DFT results

compound & space group & system & expt. & theory & remark & result \\
\hline
cubic SiC₂N₄ & Pn3̄m & Ge_{C}, 1 out of 16 & - & HSE & - & calculated maximum bandgap in the neighbourhood of the Fermi energy 4.060 eV; calculated E_LUMO − E_HOMO 4.060 eV \\
Co3N & P6322 & - & - & PBEsol+DMFT & - & highest long-lived on-site d-electron moment in the paramagnetic (PM) phase 0.515 Bohr magnetons; maximum equal-time d-shell moment 1.554 Bohr magnetons \\
V5Ru2 & C2/m & - & - & r²SCAN+SOC & - & density of states within about 0.2 eV of the Fermi energy 0.620 states/eV per atom \\
TaSi2 & P3212 & Be substituting for Si, 1 in 18 & - & GGA-PBEsol & - & substitution energy 0.7 eV \\
hexagonal V₄C₂PS & P6̄m2 & B_{C}, 1 out of 8 & - & optB88-vdW & - & density of states within about 0.4 eV of the Fermi energy 0.606 states/eV per atom \\
Sc4Co2Au & R-3m & (0001) surface, 14.2 Å film & - & r²SCAN+rVV10 & - & WF 2.8 eV \\
TaVGe & Pnma & - & - & GGA-PBEsol & - & density of states within about 0.4 eV of the Fermi energy 0.472 states/eV per atom \\
D03 Ta3W & Fm-3m & (110) surface, 4.6 Å film & - & PET-OMat-S (machine-learned potential) & - & surface formation energy 2.4 J/m2 \\
SrRh2Zn & - & (11-20) film, about 11 Å thick (on the ordered crystal's own axes), with Ru for the outermost Rh & - & LDA & - & density of states within about 0.2 eV of the Fermi energy 1.161 states/eV per atom \\
WMoSSe3 & P2/m & sheet, 1 layer & - & MACE-MPA-0+D3(BJ) (machine-learned potential) & - & energy of cleavage 0.5 J/m2 \\
tetragonal La₂Cu₃GaGe₄ & P4̄m2 & Ga_{Ge}× (site 2 of 3), 30-atom supercell & - & GGA-PBEsol & - & density of states within about 0.4 eV of the Fermi energy 0.280 states/eV per atom \\
tetragonal ScPt₂Si₂ & P4/nmm & - & - & PET-OMat-S (machine-learned potential) & - & formation energy -1.0 eV per atom \\
rhombohedral Zr₂Ti₂C₃N & R3̄m & - & - & vdW-DF3-opt1 & doubtful: it includes the strain energy of another functional's geometry & formation energy -1.2 eV per atom \\
tetragonal Hg₃STe₂ & I4̄m2 & - & - & GGA-PBEsol & - & atomic volume 31 Å³/atom \\
pseudobrookite-type Sc₂TiO₅ (001) surface & - & 20.0 Å thin film & - & vdW-DF3-opt1 & - & EA 4.2 eV \\
La2PdCu3Ge4 & P-4m2 & neutral Cu vacancy (5-fold site), 30-atom cell, from the pure elements & - & r²SCAN & - & defect formation enthalpy ΔH_f 1.0 eV \\
trigonal Rb₂MgFeH₆ (112̄0) surface & P3̄m1 & 6.0 Å thin film & - & HSE12s & - & calculated min. direct gap 2.906 eV \\
Ni2ZnAl2 & P4/mbm & Li substituting for Zn, 25% Li & - & HSE12s & - & density of states within about 0.4 eV of the Fermi energy 0.199 states/eV per atom \\
orthorhombic Ta₂InSe₂S₂ & Imm2 & - & - & GGA-PBEsol & - & lowest zone-center optical phonon frequency (negative if imaginary) 38.57 cm^-1 \\
trigonal Zr₃W₃Al₂C₄ & P3m1 & Ta_{Zr} (site 2 of 3), 1 out of 12 & - & GGA-PBEsol & - & density of states within about 0.4 eV of the Fermi energy 0.412 states/eV per atom \\
tetragonal Sc₂PdAu & P4/mmm & Au_{Sc}×, relative to the pure elements, supercell of 32 atoms & - & SOGGA11 & doubtful: it includes the strain energy of another functional's geometry & defect formation enthalpy ΔH_f 0.6 eV \\
tetragonal Al₂S₃ & I4₁md & - & Al2S3 (wurtzite, P63mc): density 2.55 g/cm³ & r²SCAN & - & ρ_calc 2.083 g/cc; mean NN distance 2.228 Å; lattice parameter a 6.732 Å; cell length c 10.57 Å; average distance between Al and its 4 nearest neighbours 2.270 Å \\
trigonal BaZrAs₂O₈ & P3̄ & Ti_{As}, 1 out of 6 & - & TASK & - & cell spin magnetic moment 1 Bohr magnetons; maximum atom-resolved spin moment 0.492 Bohr magnetons \\
monoclinic Ba₂CN₂Br₂ (010) surface & C2/m & 9.2 Å thin film & - & HSE & - & calculated min. direct gap 4.068 eV \\